Simulation summary

## orthorhombic Pmc2₁ MgZnO2 with W at 1.3×10²¹ cm⁻³ on 6.25% of Mg sites, ordered alloy, charge-neutral dopants repeated periodically, cell at the pristine-host r2SCAN lattice, dopant site symmetry m (Cs), spin-orbit omitted
LAK on r2SCAN geometries results
remark: not checked against measurements; another form is close in energy, and other methods may prefer it
calculated majority-channel W d gap-level centroid, E − E_VBM: 2.39 eV
calculated lower edge of the majority-spin in-gap W d band relative to the VBM: 2.01 eV
calculated maximum energy of the majority-spin W d-derived gap states above the VBM: 2.58 eV
filling fraction of the majority-spin W d state in the bandgap: 100 %
W-projected weight of the spin-majority W d gap state: 63 %